## amorphous InGaZnO4 of low density (5.24 g/cm³), In atom (bonded to 6 O; 3.39 Å from the defect) at interstitial H (charge -1; as H on metal; nearest metals In at 1.8 Å, In at 1.9 Å, Zn at 2.6 Å, Ga at 2.8 Å and In at 3.4 Å)
LAK on r²SCAN geometries results
remark: such values missed their lab check, which had only other elements; a learned potential made the glass; usually not the lowest form at this charge; includes a lasting rearrangement of the glass
quadrupole coupling C_Q of ¹¹⁵In: 78 MHz